Simulation summary

Calculations on tetragonal-phase WSi2(110) / TiN(111) (Ti-terminated) coincidence interface containing interstitial O (1 solute per 0.71 nm², 4:9 surface unit cell match, twist angle 0.2°, TiN strain 1.2% and 0.4%) with DFT (PBEsol) (remark: the same calculation in r2SCAN missed its lab check; an idealized interface, with no sites tried inside the TiN; the conductor would break within itself first) yield a change in Griffith work of interfacial separation per solute atom (Rice-Wang, negative if embrittling), solute on the TiN fracture surface of -2.88 eV. With r2SCAN meta-GGA, we obtain for B in an interstitial site at the commensurate RuAl(110)/TiN(111) interface with N termination on the TiN side (1 solute per 1.64 nm², 13:21 surface unit cell match, twist angle 11.3°, TiN strain 1.7% and -1.2%) (remark: this method missed its lab check; an idealized interface, with no sites tried inside the TiN; the host has moments that may be an artifact) a change in Griffith work of interfacial separation per solute atom (Rice-Wang, negative if embrittling), solute on the RuAl fracture surface of -0.29 eV and a solute-induced change in the work of separation per unit area, with the solute left on the RuAl fracture surface of -0.03 J/m². Calculations on O at the coincidence interface of Ru(0001) with Ta-terminated WC-type TaN(0001) (one solute atom per 1.01 nm², matched at 16:13 surface cells, rotated by 13.9°, TaN strained by 2.2% and 2.2%) with RPBE (remark: the same calculation in r2SCAN missed its lab check; an idealized interface, with no sites tried inside the TaN; the conductor would break within itself first) yield a Rice-Wang embrittlement energy per solute atom, signed negative for embrittlers and positive for cohesion enhancers, solute ending up on the Ru fracture surface of -0.66 eV. Calculations on Al replacing Si at the coincidence interface between Si-terminated CoSi2(111) and Si-terminated 3C-SiC(111) (1 solute per 1.10 nm², 9:13 surface unit cell match, twist angle 13.9°, SiC strain 1.5% and 1.5%) with r2SCAN meta-GGA (remark: this method missed its lab check; an idealized interface, with no sites tried inside the SiC) yield a change in Griffith work of interfacial separation per solute atom (Rice-Wang, negative if embrittling), solute on the CoSi2 fracture surface of 0.30 eV and a solute-induced change in the work of separation per unit area, with the solute left on the CoSi2 fracture surface of 0.04 J/m². Calculations on N interstitial at the coincidence-site-lattice interface between NiAl(110) and Si-terminated 3C-SiC(111) (1 solute per 1.16 nm², 10:14 surface unit cell match, twist angle 10.9°, SiC strain 1.4% and -0.6%) with RPBE (remark: the same calculation in r2SCAN missed its lab check; an idealized interface, with no sites tried inside the SiC) yield a change in Griffith work of interfacial separation per solute atom (Rice-Wang, negative if embrittling), solute on the NiAl fracture surface of 1.08 eV. Calculations on Ti segregated at the Σ7 (321)[-111] symmetric tilt grain boundary in fcc Cu (one solute per 0.96 nm² of boundary area) with RPBE (remark: only its sign in r2SCAN was checked against measurements) yield a change in ideal work of separation per segregant atom, Rice-Wang thermodynamic model, segregant at its most favourable site on either fracture surface (negative if embrittling) of 0.15 eV. Calculations on Zn segregant at the N-terminated Cu(111)/TiN(111) coincidence interface (1 solute per 0.66 nm², 4:3 surface unit cell match, twist angle 30°, TiN strain -2.4% and -2.4%) with RPBE (remark: the same calculation in r2SCAN missed its lab check; an idealized interface, with no sites tried inside the TiN) yield a Rice-Wang embrittlement energy per solute atom, signed negative for embrittlers and positive for cohesion enhancers, solute ending up on the Cu fracture surface of -0.19 eV. With RPBE, we obtain for boron interstitial at the coincident-site interface joining RhAl(110) to the O-terminated α-quartz-type SiO2(0001) face (1 solute per 1.25 nm², 10:6 surface unit cell match, twist angle 0°, SiO2 strain 0.9% and -1.1%) (remark: the same calculation in r2SCAN missed its lab check; an idealized interface, with no sites tried inside the SiO2; the partner has distorted; a lower structure may exist; the conductor would break within itself first; the fracture surfaces are metastable; the bare oxygen-rich face may have a lower form) a change in Griffith work of interfacial separation per solute atom (Rice-Wang, negative if embrittling), solute on the RhAl fracture surface of 0.05 eV. With RPBE, we obtain for the Cd-doped (11-21)[1-100] symmetric tilt GB in hcp Ti (one solute per 0.74 nm² of boundary area) (remark: only its sign in r2SCAN was checked against measurements; the host has moments that may be an artifact) a change in ideal work of separation per segregant atom, Rice-Wang thermodynamic model, segregant at its most favourable site on either fracture surface (negative if embrittling) of -1.00 eV. Calculations on interstitial C at the coincidence interface of C54 TiSi2(001) with Si-terminated 3C-SiC(111) (one solute atom per 0.59 nm², matched at 3:7 surface cells, rotated by 10.7°, SiC strained by 1.6% and 1%, with a the shortest axis and c the longest) with RPBE (remark: the same calculation in r2SCAN missed its lab check; an idealized interface, with no sites tried inside the SiC) yield a change in Griffith work of interfacial separation per solute atom (Rice-Wang, negative if embrittling), solute on the TiSi2 fracture surface of -0.17 eV. Calculations on P at the Σ3 (111)[1-10] symmetric tilt grain boundary in bcc Mo (one solute atom per 0.69 nm²) with r2SCAN meta-GGA (remark: only its sign was checked against measurements) yield a change in ideal work of separation per segregant atom, Rice-Wang thermodynamic model, segregant at its most favourable site on either fracture surface (negative if embrittling) of -0.73 eV and a work of separation with solute minus that without, per area (solute at the most stable site of either fracture surface) of -0.17 J/m². With r2SCAN meta-GGA, we obtain for P replacing Mo at the coincidence heterointerface of the tetragonal polymorph of MoSi2, (110) face, and the Ti-terminated (111) face of TiN (1 solute per 0.71 nm², 4:9 surface unit cell match, twist angle 0.1°, TiN strain 0.9% and 0.6%) (remark: this method missed its lab check; an idealized interface, with no sites tried inside the TiN; the conductor would break within itself first) a change in Griffith work of interfacial separation per solute atom (Rice-Wang, negative if embrittling), solute on the TiN fracture surface of -2.54 eV and a solute-induced change in the work of separation per unit area, with the solute left on the TiN fracture surface of -0.57 J/m². Calculations on Ta segregant at the coincidence interface between Mo(110) and β-Si3N4(0001) (1 solute per 1.05 nm², 15:2 surface unit cell match, twist angle 19.5°, Si3N4 strain 3.6% and 1.5%) with DFT (PBEsol) (remark: the same calculation in r2SCAN missed its lab check; an idealized interface, with no sites tried inside the Si3N4) yield a Rice-Wang embrittlement energy per solute atom, signed negative for embrittlers and positive for cohesion enhancers, solute ending up on the Mo fracture surface of 0.29 eV. With r2SCAN meta-GGA, we obtain for Al at the Mo(001)/TiN(001) coincidence interface (1 solute per 0.79 nm², 8:9 surface unit cell match, twist angle 45°, TiN strain -0.7% and -0.7%) (remark: this method missed its lab check; an idealized interface, with no sites tried inside the TiN) a change in Griffith work of interfacial separation per solute atom (Rice-Wang, negative if embrittling), solute on the TiN fracture surface of 2.67 eV and a solute-induced change in the work of separation per unit area, with the solute left on the TiN fracture surface of 0.54 J/m². With DFT (PBEsol), we obtain for Zr at the Mo/SiO2 coincidence phase boundary, (110) plane of Mo against the O-terminated (0001) plane of α-quartz SiO2 (1 solute per 1.19 nm², 17:6 surface unit cell match, twist angle 4.7°, SiO2 strain -0.9% and -4.3%) (remark: the same calculation in r2SCAN missed its lab check; an idealized interface, with no sites tried inside the SiO2; the partner has distorted; the conductor would break within itself first; the fracture surfaces are metastable; the bare oxygen-rich face may have a lower form) a Rice-Wang embrittlement energy per solute atom, signed negative for embrittlers and positive for cohesion enhancers, solute ending up on the Mo fracture surface of 0.66 eV. Calculations on interstitial O at the metastable form of the Σ5 (310)[001] symmetric tilt grain boundary in θ-CuAl2 (one solute per 0.91 nm² of boundary area) with r2SCAN meta-GGA (remark: not checked against measurements; a lower structure may exist) yield a Rice-Wang embrittlement energy per solute atom, signed negative for embrittlers and positive for cohesion enhancers, solute not redistributed after cleavage of 0.12 eV, a change in ideal work of separation per area, solute remaining where cleavage leaves it of 0.02 J/m² and an interstitial free-surface segregation energy relative to bulk CuAl2, solute left where the cleavage places it (negative when bound) of -0.23 eV. Calculations on interstitial O at the coincidence interface of B20 CoSi(001) with Ta-terminated WC-type TaN(0001) (1 solute per 1.54 nm², 8:21 surface unit cell match, twist angle 0°, TaN strain -0.5% and -1.5%) with r2SCAN meta-GGA (remark: this method missed its lab check; an idealized interface, with no sites tried inside the TaN; may not be fully relaxed; the host has moments that may be an artifact; the interface was relaxed in a higher electronic state; the conductor would break within itself first) yield a change in Griffith work of interfacial separation per solute atom (Rice-Wang, negative if embrittling), solute on the CoSi fracture surface of -0.42 eV and a solute-induced change in the work of separation per unit area, with the solute left on the CoSi fracture surface of -0.04 J/m². With r2SCAN meta-GGA, we obtain for Cl occupying Ir sites at the coincidence-lattice interface of IrAl(110) against Ta-terminated TaN(0001) (WC structure) (1 solute per 1.14 nm², 9:16 surface unit cell match, twist angle 5.9°, TaN strain -0.4% and -4.2%) (remark: this method missed its lab check; an idealized interface, with no sites tried inside the TaN; the host has moments that may be an artifact; the conductor would break within itself first) a change in Griffith work of interfacial separation per solute atom (Rice-Wang, negative if embrittling), solute on the TaN fracture surface of -4.45 eV and a solute-induced change in the work of separation per unit area, with the solute left on the TaN fracture surface of -0.63 J/m². With DFT (PBEsol), we obtain for the Mn-doped (11-23)[1-100] symmetric tilt GB in hcp Ru (one solute per 0.83 nm² of boundary area) (remark: only its sign in r2SCAN was checked against measurements) a change in ideal work of separation per segregant atom, Rice-Wang thermodynamic model, segregant at its most favourable site on either fracture surface (negative if embrittling) of -0.37 eV. Calculations on Mg segregant at the Ti-terminated Al(111)/TiN(111) coincidence interface (1 solute per 0.90 nm², 13:12 surface unit cell match, twist angle 16.1°, TiN strain -1.7% and -1.7%) with DFT (PBEsol) (remark: the same calculation in r2SCAN missed its lab check; an idealized interface, with no sites tried inside the TiN; the fracture surfaces are metastable; the conductor would break within itself first) yield a change in Griffith work of interfacial separation per solute atom (Rice-Wang, negative if embrittling), solute on the TiN fracture surface of -0.35 eV. Calculations on fcc Ir symmetric tilt Σ5 (310)/[001] GB with Cu solute (one solute per 0.94 nm² of boundary area) with r2SCAN meta-GGA (remark: only its sign was checked against measurements) yield a change in ideal work of separation per segregant atom, Rice-Wang thermodynamic model, segregant at its most favourable site on either fracture surface (negative if embrittling) of -0.96 eV and a work of separation with solute minus that without, per area (solute at the most stable site of either fracture surface) of -0.16 J/m². Calculations on Cl substituting for Si at the coincidence interface of Si-terminated CoSi2(111) with bcc Ta(110) (one solute atom per 1.22 nm², matched at 5:8 surface cells, rotated by 24.7°, Ta strained by 0.5% and -1.5%) with DFT (PBEsol) (remark: the same calculation in r2SCAN missed its lab check; an idealized interface, with no sites tried inside the Ta; the conductor would break within itself first) yield a change in Griffith work of interfacial separation per solute atom (Rice-Wang, negative if embrittling), solute on the CoSi2 fracture surface of -2.24 eV. With DFT (PBEsol), we obtain for interstitial N at the metastable form of the coincidence interface of Si-terminated NiSi2(111) with N-terminated TiN(111) (one solute atom per 0.88 nm², matched at 7:12 surface cells, rotated by 10.9°, TiN strained by -2.8% and -2.8%) (remark: the same calculation in r2SCAN missed its lab check; an idealized interface, with no sites tried inside the TiN; the clean interface may be only metastable; the conductor would break within itself first; the fracture surfaces are metastable) a change in Griffith work of interfacial separation per solute atom (Rice-Wang, negative if embrittling), solute on the TiN fracture surface of 0.09 eV. With r2SCAN meta-GGA, we obtain for interstitial O at the Σ7 (321)[-111] symmetric tilt grain boundary in CsCl-type NiAl (one solute per 0.92 nm² of boundary area) (remark: not checked against measurements) a Rice-Wang embrittlement energy per solute atom, signed negative for embrittlers and positive for cohesion enhancers, solute not redistributed after cleavage of -0.90 eV, a change in ideal work of separation per area, solute remaining where cleavage leaves it of -0.16 J/m² and an interstitial free-surface segregation energy relative to bulk NiAl, solute left where the cleavage places it (negative when bound) of -2.45 eV. With RPBE, we obtain for hydrogen interstitial at the Σ5 (310)[001] symmetric tilt GB in IrAl (CsCl structure type) (one solute per 0.85 nm² of boundary area) (remark: not checked against measurements) a change in ideal work of separation per segregant atom, Rice-Wang thermodynamic model, segregant at its most favourable site on either fracture surface (negative if embrittling) of -0.83 eV. Calculations on H segregated to the coincidence interface between Rh(111) and Ti(0001) (one solute per 1.00 nm² of interface, lattice-matched at 16:13 surface cells with a 13.9° twist, mismatch strain of 1.6% and 1.6% taken up by Ti) with RPBE (remark: the same calculation in r2SCAN missed its lab check; an idealized interface, with no sites tried inside the Ti; the conductor would break within itself first) yield a Rice-Wang embrittlement energy per solute atom, signed negative for embrittlers and positive for cohesion enhancers, solute ending up on the Rh fracture surface of 0.12 eV. With DFT (PBEsol), we obtain for O at the coherent interface of Ir(111) with Ru(0001) (one solute atom per 0.77 nm², matched at 1:1 surface cells, rotated by 0°, Ru strained by 0.5% and 0.5%) (remark: the same calculation in r2SCAN missed its lab check; an idealized interface, with no sites tried inside the Ru; the conductor would break within itself first) a Rice-Wang embrittlement energy per solute atom, signed negative for embrittlers and positive for cohesion enhancers, solute ending up on the Ru fracture surface of -4.42 eV. With r2SCAN meta-GGA, we obtain for interstitial C at the coincidence interface of Al3Sc(111) with Si-terminated 3C-SiC(111) (1 solute per 1.16 nm², 4:13 surface unit cell match, twist angle 13.9°, SiC strain 4.1% and 4.1%) (remark: this method missed its lab check; an idealized interface, with no sites tried inside the SiC; the conductor would break within itself first; includes a transfer of charge that parted faces wouldn't have) a change in Griffith work of interfacial separation per solute atom (Rice-Wang, negative if embrittling), solute on the SiC fracture surface of 1.03 eV and a solute-induced change in the work of separation per unit area, with the solute left on the SiC fracture surface of 0.14 J/m². Calculations on C at the coincidence interface of Cu(111) with Al-terminated wurtzite AlN(0001) (one solute atom per 0.72 nm², matched at 13:9 surface cells, rotated by 13.9°, AlN strained by -2.2% and -2.2%) with DFT (PBEsol) (remark: the same calculation in r2SCAN missed its lab check; an idealized interface, with no sites tried inside the AlN; the conductor would break within itself first) yield a Rice-Wang embrittlement energy per solute atom, signed negative for embrittlers and positive for cohesion enhancers, solute ending up on the Cu fracture surface of 0.28 eV. Calculations on Al at the coincidence interface of Rh(111) with N-terminated TiN(111) (one solute atom per 1.00 nm², matched at 16:13 surface cells, rotated by 13.9°, TiN strained by -0.4% and -0.4%) with r2SCAN meta-GGA (remark: this method missed its lab check; an idealized interface, with no sites tried inside the TiN; the host has moments that may be an artifact) yield a change in Griffith work of interfacial separation per solute atom (Rice-Wang, negative if embrittling), solute on the TiN fracture surface of 0.27 eV and a solute-induced change in the work of separation per unit area, with the solute left on the TiN fracture surface of 0.04 J/m². Calculations on rhenium at the coincidence-lattice interface between Mo(110) and the Si-terminated (111) face of cubic 3C-SiC (1 solute per 0.84 nm², 6:5 surface unit cell match, twist angle 19.5°, SiC strain 2.3% and 0.2%) with RPBE (remark: the same calculation in r2SCAN missed its lab check; an idealized interface, with no sites tried inside the SiC; includes a transfer of charge that parted faces wouldn't have) yield a change in Griffith work of interfacial separation per solute atom (Rice-Wang, negative if embrittling), solute on the SiC fracture surface of 1.72 eV. Calculations on Cl substituting for Ni at the metastable form of the coincidence interface of NiAl(110) with N-terminated wurtzite AlN(000-1) (1 solute per 0.93 nm², 8:11 surface unit cell match, twist angle 12.4°, AlN strain 3.7% and -2.7%) with DFT (PBEsol) (remark: the same calculation in r2SCAN missed its lab check; an idealized interface, with no sites tried inside the AlN; the clean interface may be only metastable; the conductor would break within itself first; the fracture surfaces are metastable) yield a change in Griffith work of interfacial separation per solute atom (Rice-Wang, negative if embrittling), solute on the NiAl fracture surface of -2.63 eV.